DFT results

[r2SCAN ΔSCF on r2SCAN+rVV10 geometries] amorphous Al₂O₃ surface with F at an areal density of 7.2 atoms/nm², surface Al atom (bonded to F and 3 O, and to C of the adsorbate; 1.4 Å below the adsorbate-free surface's top heavy atom) beside intact adsorbed GaEt3, at a coverage of 0.90/nm² (remark: its lab check passed, but had no case like this; one small patch, and a learned potential made the glass; the surface is metastable, as it has a lower form; a bond of the surface opens): EB(Al 2p3/2) − EB(substrate Al 2p3/2) = 0.50 eV, initial-state contribution to the substrate-referenced aluminum 2p3/2 binding-energy shift = 0.64 eV, Al 2p3/2 XPS shift due to final-state effects, measured from the substrate's own peak = -0.14 eV
[r2SCAN ΔSCF on r2SCAN+rVV10 geometries] AlN (0001) face with adsorbed fluorine (F/top-layer Al atomic ratio = 0.75), surface Al atom (bonded to 3 N, and to C of the adsorbate; 1.7 Å below the adsorbate-free surface's top heavy atom; one of 2 alike) beside intact adsorbed AlMe3, at a coverage of 1.00/nm² (remark: its lab check passed, but had no case like this; the slab has an unscreened polarization field; the slab's own field lowers the top's lines by roughly 0.55 eV against the substrate's; a bond of the surface opens): EB(Al 2p3/2) − EB(substrate Al 2p3/2) = -0.14 eV, initial-state contribution to the substrate-referenced aluminum 2p3/2 binding-energy shift = -0.22 eV